Within r2SCAN and r2SCAN+rVV10, CuC₃N₃H₄Cl (P-1) is found to have a static ε_r of 4.4.

Within r2SCAN with spin–orbit coupling, the yttrium bismuth oxide YBiO₄ (P2/c) (remark: The undoped crystal's own electrons and holes change the coefficient by 10 μV/K or more up to 10¹⁸ per cm³ at 900 K, and the second set's often at heavier doping and lower temperature too. Those values hang on the gap, and on giving electrons and holes the same relaxation time. r2SCAN usually makes a gap too narrow. HSE06 gives these bands a gap of 2.20 eV) is found to have a Seebeck coefficient S (undoped, DOS scattering, 900 K) of -663 μV/K.

Within HSE06 with spin–orbit coupling, electrons in Ca2AgScTe4 (P2/m) is found to have a Seebeck coefficient at 600 K and a carrier concentration of 1e+18 cm⁻³ of -562 μV/K, a Seebeck coefficient at 600 K and a carrier concentration of 1e+19 cm⁻³ of -366 μV/K, a Seebeck coefficient at 600 K and a carrier concentration of 1e+20 cm⁻³ of -174 μV/K and a Seebeck coefficient at 600 K and a carrier concentration of 1e+21 cm⁻³ of -50 μV/K.

Within r2SCAN, kesterite Cu₂BeSnSe₄ (300 K) is found to have a κ_L,a of 6.2 W/(m·K), a κ_L,b of 6.2 W/(m·K) and a lattice thermal conductivity κ_l in the c direction of 6.4 W/(m·K).